{"compound": "a-SiO2 surface, F surface density 4.1 nm⁻²", "system": "etch step (*O)SiF3 + F(g) → *O• + SiF4(g) (F• breaking the last Si-O back bond, from the Si side; once the site has reacted with 2 HF), bonded neighbors of one Si in the initial state: F (1.56 Å), F (1.57 Å), F (1.57 Å), O (1.60 Å), lateral cell area 1.45 nm²", "method": "HSE06-D3(BJ)//r2SCAN+rVV10 with a ωB97M-V cluster correction", "remark": "not checked against measurements; one patch of a glass that a learned potential made; one site of one small amorphous model; the surface is metastable, as it has a lower form", "adsorption energy before reaction (negative if bound) [eV]": -0.04, "ΔE_rxn (separated reactants → separated products) [eV]": -0.34, "reaction energy from the separated reactants to the adsorbed products, before desorption [eV]": -0.79, "energy change on desorption of the gaseous product [eV]": 0.45}
{"compound": "Si(111) terminated with one H per outermost Si atom", "system": "etch step (*Si)3SiI + I(g) → (*Si)2SiI2 + *Si• (I• breaking the Si-Si back bond), 1.15 nm² slab cell", "method": "rev-vdW-DF2//r2SCAN+rVV10", "remark": "not checked against measurements; without the halogen atom's spin-orbit coupling", "adsorption energy before reaction (negative if bound) [eV]": -0.55}
{"compound": "Ge(100)-(2×1), with one H on each dimer atom", "system": "reaction Ge-H* + Si2Cl6 → Ge-Si(SiCl3)Cl2* + HCl (ligand exchange on a hydrogen-ended surface; SiCl3 = trichlorosilyl), 1.28 nm² cell", "method": "HSE06-D3(BJ)//r2SCAN+rVV10", "remark": "not checked against measurements", "adsorption energy before reaction (negative if bound) [eV]": -0.75, "ΔE_rxn from the separated reactants to the separated products [eV]": -0.16, "reaction energy from separated reactants to separated products, best site found [eV]": -0.23, "reaction energy from separated reactants to adsorbed products, before desorption [eV]": -0.25, "ΔE_des of the gaseous product [eV]": 0.10}